{"compound": "orthorhombic WMo2ReS8", "space_group": "#25", "system": "neutral tungsten on the molybdenum site (site 2 of 2), 24-atom simulation cell", "method": "LDA", "remark": "doubtful: the cells may differ in a second way, such as a distortion that only some of them made, so their differences needn't come from the stated change", "average DOS within approximately ±0.4 eV of the Fermi level [states/eV per atom]": 0.160}
{"compound": "rhombohedral In2Ga2AlP5", "space_group": "#160", "method": "PBEsol", "lowest zone-center optical phonon frequency (negative if imaginary) [cm^-1]": 42.18}
{"compound": "rhombohedral SrHfSb2", "space_group": "#166", "system": "selenium atom occupying an antimony lattice site, sublattice concentration 1/14", "method": "r2SCAN+rVV10", "remark": "doubtful: it includes the strain energy of another functional's geometry", "ΔE_sub [eV]": -1.40}
{"compound": "Heusler-type Mn3Si", "system": "neutral silicon on the manganese site (next to 8 Mn), manganese-rich, 32 atoms/cell", "method": "PET-OMat-S (machine-learned potential)", "defect formation enthalpy ΔH_f [eV]": 1.20}
{"compound": "rhombohedral Cu4Al(10-11) slab", "space_group": "#166", "system": "9.0 Å thin film", "method": "PBEsol", "mean NN distance [Å]": 2.461, "geometric slab thickness excluding atomic radii [Å]": 7.906, "shortest interatomic distance d_min [Å]": 2.441}
{"compound": "monoclinic Ni2GeSi(010) slab", "space_group": "#11", "system": "10.1 Å thin film", "method": "PW91", "average DOS within approximately ±0.2 eV of the Fermi level [states/eV per atom]": 0.366}
{"compound": "monoclinic Zn2InGa3O8", "space_group": "#8", "method": "PBE", "mean atomic volume [Å³/atom]": 11.6}
{"compound": "orthorhombic Cu2MnSn(100) slab", "space_group": "#40", "system": "6.4 Å thin film", "method": "PBE", "remark": "not the ground state", "net magnetization [μ_B/atom]": 0.93}
{"compound": "TiCl4", "space_group": "P2/c", "method": "PBE+D3(BJ)", "remark": "doubtful", "CBM effective mass [m_e]": 3.78}
{"compound": "CdZnO2", "space_group": "P3m1", "system": "neutral Li interstitial, 36-atom cell, from the pure elements", "method": "r²SCAN", "remark": "doubtful: it includes the strain energy of another functional's geometry", "defect formation enthalpy ΔH_f [eV]": -1.45}
{"compound": "hexagonal ReSTe", "space_group": "#186", "system": "atomically thin sheet, 2L", "method": "PBE+D3(BJ)", "average DOS within approximately ±0.2 eV of the Fermi level [states/eV per atom]": 0.801}
{"compound": "TiMoN", "space_group": "I41md", "method": "MACE-MPA-0 (machine-learned potential)", "single-crystal elastic constant C44 [GPa]": 100.3, "Hill-averaged Poisson ratio": 0.325, "polycrystalline longitudinal sound velocity [km/s]": 7.065, "transverse acoustic velocity v_T in polycrystalline form [km/s]": 3.596, "θ_D^el [K]": 521.8}